First-principles data

grain boundary diffusion of Pt along the Σ5 (310)[001] symmetric tilt grain boundary in fcc Rh
functional: DFT-PBEsol
remark: the same calculation in r2SCAN missed its lab check
migration energy of the substitutional platinum–rhodium vacancy complex along [001]: 1.14 eV
migration energy of the substitutional platinum–rhodium vacancy complex along [1-30]: 1.16 eV
platinum interstitial or interstitialcy migration barrier in the [1-30] direction: 0.62 eV